Calculated properties

zinc-blende ZnSe [F-43m] was studied in HSE06, with r²SCAN's spin-orbit correction, where its theoretical photodiode band gap equals 2.36 eV. orthorhombic AlYGeO₅ [No. 55] (temperature: 300) was studied in HSE06, where its BTE-calculated κ_latt in the direction of easiest heat flow at room temperature (DFT-HSE06) equals 11.33 W/m·K, its isotopically pure mean κL at room temperature (HSE06, BTE) equals 10.17 W/m·K, its proportion of heat-carrying phonon scattering due to 4-phonon interactions at room temperature (Peierls-Boltzmann equation, HSE06 hybrid functional) equals 3.0 %, its phonon mean free path at which the normalized cumulative κL reaches 0.5 (BTE with HSE06, T = 300 K) equals 59.2 nm, its a-axis lattice thermal conductivity at room temperature (BTE, HSE06) equals 8.38 W/m·K and its lattice thermal conductivity κb at room temperature from HSE06 BTE calculations equals 10.48 W/m·K. Within PBEsol, the (0001) surface plane of hexagonal Ta₃KS₆ [No. 189] is found to have a specific surface energy of 0.2 J m⁻². Within r²SCAN, from the optical spectrum, tetragonal Zn₃Fe₂ [No. 139] is found to have a free-carrier plasma energy of 6.44 eV. tetragonal In₃Mg₅Na₂ [No. 139] was studied in r²SCAN+rVV10, where its formation energy equals -0.1 eV/atom. TiNiSi-type AlPdY was studied in r2SCAN, where its ρ equals 6.21 g/cm^3, its energy relative to the most stable decomposition products equals -47 meV atom⁻¹, its cohesive energy Ec equals 4.85 eV/atom and its N(EF) equals 0.44 per eV per atom. Within Boltzmann equation in r²SCAN+rVV10, rhombohedral InScTe₂ [No. 166] is found to have a Wigner coherence term as a fraction of the total lattice thermal conductivity at room temperature (r2SCAN, Boltzmann transport) of 6.26 % and a mean phonon Γ/ω at room temperature (r2SCAN BTE) of 3.60 %. triclinic Ru₇Ba₂O₁₈ [No. 2] was studied in HSE06, where its theoretical smallest direct band-gap energy Eg,dir equals 1.19 eV. cubic CdMg₃S₄ [No. 215] was studied in HSE06, where its theoretical bandgap equals 3.8 eV. Within linear response in r²SCAN, monoclinic Sn₈Ni₇ [No. 10] is found to have a total EPC strength of 0.243. Within r2SCAN, trigonal Al₂MoTi₃ [No. 164] is found to have a second-largest principal plasma energy ħω_p as a fraction of the largest of 1, a solar absorptance of a flat surface of 43 %, a light transmittance τv of a layer of thickness 200 nm under daylight illumination of 0.00 %, a localized surface plasmon resonance quality factor −ε1/ε2 at 555 nm of 0.00, a spectral reflectance at 555 nm of 58 % and a reflectivity difference ΔR between polarisations at λ = 555 nm of 0 points. The (0001) surface plane of rhombohedral SrBa₂TeO₆ [No. 148] was studied in r2SCAN, where its specific surface energy equals 1.1 J m⁻². Within r²SCAN+rVV10, the (112̄2) surface plane of hexagonal tricesium monoxide [No. 193] is found to have a specific surface energy of 0.1 J m⁻². Within r2SCAN, the (120) surface plane of columbite titanium dioxide is found to have a specific surface energy of 1.2 J m⁻². As measured, TiO2 (rutile, P42/mnm) has a mean surface energy of 2.2 J/m² (anhydrous surface). Within r2SCAN, NdFe4Co [P-6m2] (remark: 4f moments left out) is found to have a net magnetic moment μ of 1.9 μB per atom. Ag2MgSiTe4 [I-42m] was studied in r2SCAN, where its r2SCAN electronic dielectric constant equals 8.00. tetragonal GaNdSb₂ [No. 122] was studied in Meep, on r²SCAN+rVV10, where its extinction ratio of the wire-grid polarizer at 193 nm equals 12.6 dB and its wire grid polariser transmission at 193 nm equals 30 %. tetragonal CuSrF₄ [No. 140] was studied in r2SCAN, where its net magnetic moment μ equals 0.0 μB per atom. Within r²SCAN+U, kambaldaite (NaNi₄(CO₃)₃(OH)₃·3H₂O) is found to have a ρ of 3.20 g/cm^3 and an energy relative to the most stable decomposition products of 1 meV atom⁻¹. When it is measured, the density is 3.18 g/cm³ (kambaldaite, measured specific gravity). orthorhombic Ta₄GeC₂ [No. 63] was studied in the bands' velocities (r²SCAN, with PBEsol's spin-orbit correction), where its unscreened plasma frequency (r2SCAN, spin-orbit corrected where applicable) equals 3.00 eV. copper molybdate-III [No. 2] was studied in r2SCAN, where its ρ equals 5.56 g/cm^3, its energy relative to the most stable decomposition products equals -7 meV atom⁻¹ and its cohesive energy Ec equals 5.13 eV/atom. Within r²SCAN+rVV10, MgZn2Te3 [Imm2] is found to have a r2SCAN phonon thermal conductivity in the a direction at room temperature from Boltzmann transport theory of 14.38 W/m·K, a κ_lat,b (300 K, BTE, r2SCAN) of 12.91 W/m·K, a lattice thermal conductivity along [001] at room temperature obtained by solving the BTE with r2SCAN force constants of 12.90 W/m·K, a phonon mean-free-path at a normalised accumulated thermal conductivity of 0.5 at room temperature (Peierls–Boltzmann equation, r²SCAN) of 378.0 nm, a Tr(κL)/3 of the isotopically pure material at room temperature (BTE, r2SCAN functional) of 13.83 W/m·K and a four-phonon contribution to the total scattering rate of heat-carrying phonons at room temperature (BTE, r2SCAN) of 20.7 %. pyrochlore yttrium pyrogermanate [No. 227] (temperature: 300, mass of: Y, mass: 169.0) was studied in Boltzmann equation in the hybrid HSE06, with Y's mass set to 169, where its off-diagonal share of the phonon thermal conductivity at room temperature in an HSE06 BTE calculation with the mass of one atomic species changed equals 10.02 %, its relative contribution of four-phonon processes to the scattering of heat-carrying modes at room temperature, from the HSE06 Boltzmann transport equation with the atomic mass of one element modified equals 11.4 %, its Λ50% of κL accumulation (300 K, BTE, HSE06, one element's mass changed) equals 51.6 nm, its a-axis lattice thermal conductivity at room temperature (BTE, HSE06, atomic mass of one element modified) equals 5.91 W/m·K, its HSE06 phonon thermal conductivity in the b direction at room temperature from Boltzmann transport theory with one element's mass artificially altered equals 5.91 W/m·K and its κph parallel to c at room temperature from the Peierls–Boltzmann equation at the HSE06 level, with one element assigned a different mass equals 5.91 W/m·K. Within r2SCAN, monoclinic GaZn₅Rh₆ [No. 12] is found to have a formation energy of -0.5 eV/atom. Within r2SCAN, the (110) surface of BaSrTi2O6 [P4mm] is found to have an ionization potential (IP) of 6.3 eV. Within Boltzmann equation in r²SCAN, with Ge's mass set to 47.9, orthorhombic Sn₈TiGeO₂₀ [No. 35] (temperature: 300, mass of: Ge, mass: 47.9) is found to have a κl,avg (300 K, BTE, r2SCAN, mass of one element modified) of 17.48 W/m·K, a r2SCAN Boltzmann-transport lattice thermal conductivity κl along the best-conducting direction at room temperature after mass substitution on one element of 19.63 W/m·K, a r2SCAN BTE phonon thermal conductivity κph in the direction of poorest heat conduction at room temperature, with one element assigned a different mass of 15.78 W/m·K, a κL,max/κL,min at room temperature (r²SCAN, BTE, mass of one element modified) of 1.24, a direction-averaged κL at room temperature without isotope scattering (r2SCAN phonon BTE, modified atomic mass for one element) of 17.97 W/m·K and a mean relative phonon linewidth at room temperature (BTE, r2SCAN, one element's mass changed) of 1.22 %. The (001) surface plane of orthorhombic AlCu₂La₂ [No. 71] was studied in r2SCAN, where its specific surface energy equals 0.9 J m⁻². Within r2SCAN, Fe3GaSi2 [P4/mmm] is found to have an average volume per atom of 11 A^3/atom. MgZn2-type Na₂K was studied in r2SCAN, where its bulk modulus equals 6 GPa. Y3AlS6 [Cmc21] was studied in r2SCAN, where its average volume per atom equals 23 A^3/atom. hexagonal NbLiB₄ [No. 191] was studied in r2SCAN, where its ρ equals 4.26 g/cm^3, its energy relative to the most stable decomposition products equals 36 meV atom⁻¹, its cohesive energy Ec equals 5.98 eV/atom and its N(EF) equals 0.10 per eV per atom. Within HSE06, orthorhombic SrTl₂O₄ [No. 62] is found to have a theoretical bandgap of 1.2 eV.